[PBE+D3] tetragonal Ga₂InAsSb₂ (I4̄m2), (100) surface, 5.5 Å thick (remark: doubtful: it includes the strain energy of another functional's geometry): surface formation energy = 0.4 J m-2
[PBE+D3(BJ)] WMoS3Se (Cm), sheet, 1 layer: ⟨d_NN⟩ = 2.423 Å, distance between the outermost atomic planes = 3.300 Å, lattice constant a = 3.190 Å, b-axis length = 5.516 Å
[PBEsol] orthorhombic InGaPAs (Pmm2), neutral arsenic vacancy (VAs), relative to the pure elements, supercell of 32 atoms: energy of formation = 2.5 eV
[HSE06@PBE] monoclinic MoSSe (Cm), 2D slab, layer count 2 (remark: doubtful): electron affinity χ = 3.7 eV
[SevenNet-0 (machine-learned potential)] rutile HfO₂ (P4₂/mnm): formation enthalpy = -3.6 eV per atom [measured: HfO2 (monoclinic, P21/c): formation enthalpy -1144.7 kJ/mol (298 K)]
[BLYP] trigonal ScAlN₂ (P3m1), neutral scandium vacancy (VSc), relative to the pure elements, supercell of 36 atoms (remark: doubtful: it includes the strain energy of another functional's geometry): energy of formation = 9.3 eV
[PBEsol+D3] InN, (112̄0) surface, 9.0 Å thick (remark: doubtful: it includes the strain energy of another functional's geometry): surface formation energy = 1.6 J m-2
[SevenNet-l3i5 (machine-learned potential)] LaY2H6F3 (R-3m): mean atomic volume = 15 A^3/atom
[r²SCAN] trigonal InAlPAs (P3m1): elastic stiffness coefficient c44 = 30.78 GPa, VRH Poisson's ratio = 0.276, polycrystalline longitudinal sound velocity = 5.343 km s⁻¹, polycrystalline transverse sound velocity = 2.972 km s⁻¹, Debye temperature derived from elastic moduli = 340.5 K
[PBEsol] monoclinic Ge₂ZrTiO₈ (P2/m): formation enthalpy = -2.5 eV per atom
[MACE-MPA-0+D3(BJ) (machine-learned potential)] In2GeSiO7 (Cm): mean atomic volume = 13 A^3/atom
[HSE06@PBE] KNaTe (Pnma), (001) surface, 9.2 Å film: calculated E_g = 2.5 eV
[BLYP] MnP-type PtSi, (001) surface, 8.9 Å thick: workfunction = 4.4 eV [measured: PtSi (Pnma): work function 4.97 eV]
[PBE] tetragonal WO₃ (P4/ncc), (100) surface, 5.3 Å thick: electron affinity χ = 5.9 eV [measured: WO3 (P21/c): electron affinity 6.4 eV]
[HSE06] orthorhombic Bi₄O₄Cl₃Br (Amm2), 2D slab, 1 monolayer: calculated E_g (direct) = 3.664 eV
[PET-OMAD-S (machine-learned potential)] VSiC2 (R3m), (11-20) surface, 4.6 Å film: surface formation energy = 2.3 J m-2